Computed values

r2SCAN+rVV10 gives a (121)-oriented surface of yttrium scandium selenide (YScSe₃) (Pnma) a surface energy of 0.77 J/m².
r2SCAN+rVV10 gives BaSiP2 (C2/c) a formation energy of -0.90 eV per atom.
r2SCAN meta-GGA predicts that GdV₆Sn₆ intermetallic (P6/mmm) has a calculated band gap of 0.00 eV.
r2SCAN+rVV10 gives a (001)-oriented surface of titanium tantalum selenide (TiTaSe) (P4/nmm) a surface energy of 0.25 J/m².